With GGA-PBEsol, we obtain for MgYRh₄Sb₂(11-20) (R-3m) (slab thickness = 4.4 Å) a mean density of states in a window of roughly ±0.2 eV centred on E_F of 0.380 states/eV per atom.
Calculations on SrCaLaFe₃O₉ (P3m1) with r²SCAN (remark: doubtful: the cell and its end members may not have kept one structure) yield a mixing energy relative to Sr₂LaFe₃O₉ and Ca₂LaFe₃O₉ in the P-3m1 structure of 1.263 meV/atom.
With GGA-PBEsol, we obtain for Mg₄Pd₅Bi(110) (P4/mmm) (slab thickness = 9.1 Å) a γ_surf of 1.07 J/m².
With r2SCAN+SOC, we obtain for MgLa12In3 (P4/mmm) a mean density of states in a window of roughly ±0.4 eV centred on E_F of 1.233 states/eV per atom.
Calculations on VZn₃Ga₃ (R-3m) with GGA-PBEsol yield a mean density of states in a window of roughly ±0.4 eV centred on E_F of 0.288 states/eV per atom.
With r²SCAN, we obtain for Na3Ba3As2Bi (P-62m) an average electron effective mass of 0.21 m0.
Calculations on a neutral O interstitial in Y3Zn2Ga (P4/mmm) (24-atom cell) with HSE yield a mean density of states in a window of roughly ±0.4 eV centred on E_F of 0.520 states/eV per atom.
With r2SCAN+rVV10, we obtain for Mn₂ZrGe₂(100) (I4/mmm) (slab thickness = 5.6 Å) a magnetization M of 1.46 μB per atom.
With HSE, we obtain for AuFeF6 (P-1) a theoretical energy gap of 2.29 eV.
Calculations on substitutional Pb on the Ge site (site 2 of 3) in Y₂CuNi₃Ge₄ (P-4m2) (1/12 substitution) with TASK yield a mean density of states in a window of roughly ±0.4 eV centred on E_F of 0.398 states/eV per atom.
With GGA-PBEsol, we obtain for SrReF₆(110) (Fm-3m) (slab thickness = 9.2 Å) a largest on-site spin moment of 1.580 μ_B.
Calculations on a two-dimensional crystal of TiP₂S₆ (R3) (number of layers: 1) with LDA yield an electron affinity (EA) of 5.00 eV.
Calculations on Rb₂LiVS₄ (Fddd) with LDA yield a theoretical direct gap E_g,dir of 1.535 eV.
With HSE, we obtain for the neutral O vacancy (site 3 of 4) in Mg₄SnSiO₈ (P3m1) (cell size N_atoms = 42) a theoretical widest band gap in the vicinity of the Fermi level of 3.124 eV and a theoretical energy separation between the highest filled and lowest empty states of 3.124 eV.
Calculations on the (11-20) surface of NaLuSe2 (R-3m) (6.0 Å film) with r2SCAN+SOC yield an ionisation energy of 4.70 eV.
With HSE, we obtain for Mg₄CuO₅(110) (I4/mmm) (slab thickness = 4.2 Å) an ionisation energy of 5.58 eV.
Calculations on a two-dimensional crystal of Sb₂STe₂ (R-3m) (2 ML) with HISS yield an ionisation energy of 5.20 eV.
With r²SCAN, we obtain for Ag₂CuNTe₄ (P-42₁m) an atomic volume of 25.6 A^3/atom.
Calculations on substitutional Te on the S site (site 3 of 3) in InGa₇Se₅S₃ (P1) (1/6 substitution) with r2SCAN+D3(BJ) yield a lattice parameter a of 3.745 Å, a unit-cell parameter b of 6.498 Å, a length of lattice vector c of 16.63 Å, an average distance from the dopant site to its 3 nearest neighbors of 2.706 Å and a relative change in volume per atom of 2.741 %.
With r²SCAN, we obtain for a neutral Li-on-Sn antisite in Li₂SnF₆ (P4₂/mnm) (cell size N_atoms = 36) a theoretical widest band gap in the vicinity of the Fermi level of 3.945 eV and a theoretical energy separation between the highest filled and lowest empty states of 0.000 eV.
Calculations on NbIr(001) (P2₁/m) (slab thickness = 9.8 Å) with r²SCAN yield a work function of 3.99 eV.
Calculations on Ca₂Pd₃ (P4/mbm) with OFR2 (remark: doubtful: it includes the strain energy of another functional's geometry) yield an E_form of -0.57 eV per atom.
With r²SCAN, we obtain for a neutral Al vacancy (site 1 of 2) in IrCoNi2Al4 (I4mm) (32-atom cell, from the pure elements) a defect formation energy of 2.68 eV.
Calculations on the (001) surface of CdSnGe2O6 (C2/c) (7.9 Å film) with GGA-PBEsol yield an electron affinity (EA) of 3.92 eV.